DFT results

amorphous SiO2 (low density), one HCl molecule, in the ring of 9 Si and 9 O forming one cell's limiting constriction, whose centre lies 2.72 Å from the nearest atom of the undistorted network, shortest contact 2.71 Å for H···O / transition-state theory on r²SCAN+rVV10 (remark: not checked against measurements; the glass is a bond-switching model; the top is approximate, as no saddle converged; uncertain by an order of magnitude or more; a real film may be far more permeable) / log10 of that cell's dilute-gas permeability in mol/(m s Pa) at 200 °C -13.5 / log10 of that cell's dilute-gas permeability in mol/(m s Pa) at 400 °C -13.7 / log10 of that cell's dilute-gas permeability in mol/(m s Pa) at 900 °C -13.8
Si(nPr)(OMe)3 adsorbed on bare TiN(100), coverage 0.56 per nm², intact / vdW-DF2 (remark: the same calculation in r2SCAN+rVV10 missed its lab check) / E_slab+ads − E_slab − E_ads,free -1.45 eV
F-decorated O vacancy near the interface of amorphous Al2O3 on amorphous In3GaZn2O8, 0.4 Å into the a-In3GaZn2O8 from interface 1 / HISS (remark: one site in one model; shallow levels aren't counted) / stable charge state across the a-In3GaZn2O8 band gap 1 e
monoclinic hafnium dioxide in P2_1/c, point defect Zr_Hf, neutral defect, directionally averaged / PBEsol (partly with r²SCAN force constants) + T-matrix and Boltzmann transport (remark: the same calculation in r2SCAN missed its lab check; the host's anharmonic force constants fit less well than usual) / lattice thermal conductivity (LTC) with 1 × 10^17 defects/cm^3 at T = 300 K 13.1 W/m·K / phonon heat conductivity for 1 × 10¹⁸ defects per cubic centimetre at 300 K 13.1 W/m·K / phonon thermal conductivity at 300 K and a defect density of 1 × 10¹⁹ cm⁻³ 13.1 W/m·K / lattice heat conductivity for 1 × 10²⁰ defects per cubic centimetre at 300 K 12.7 W/m·K / kL (300 K, defect conc. 1e21 cm⁻³) 10.5 W/m·K
gas-phase dissociative ionization e⁻ + AlMePh → AlMe + Ph⁺ + 2 e⁻ / B2GP-PLYP-D3(BJ)//ωB97X-D3(BJ) (remark: not checked against measurements) / minimum energy thermochemically required for the reaction at 0 K 10.58 eV
CH3CCHCCH2* dissociation to CH2CCHCCH2* + H* on the Al3Sc(111) surface exposing both Al and Sc / RPBE//rev-vdW-DF2 (remark: not checked against measurements) / ΔE_rxn (species adsorbed separately) 0.31 eV
NiSi(010) (clean surface, Pnma indexing, b = shortest axis), reacted GaCl3 (split into Cl2Ga (on Ni and Si) and Cl (on Si)), at a coverage of 0.89/nm² / r²SCAN on r²SCAN+rVV10 geometries (remark: the thin slab distorts; the surface is metastable, as it has a lower form; other products may be lower) / work function of the adsorbate-covered surface 5.71 eV
hydrogenated a-SiC containing 42 atom % H (Si40C44H60 supercell), one H2O molecule, passing through one cell's bottleneck ring (9 Si, 9 C), centered 1.53 Å from the nearest glass atom before insertion, nearest contact H···H = 1.79 Å / r²SCAN+rVV10 (remark: the glass is a bond-switching model) / diffusion jump length λ 4.5 Å / maximum net host-atom displacement Δr_max for the jump 2.0 Å / single-hop migration barrier from the shallower site (coarser settings) 0.93 eV / ΔE‡ for that one hop from the deeper to the shallower site (coarser settings) 1.22 eV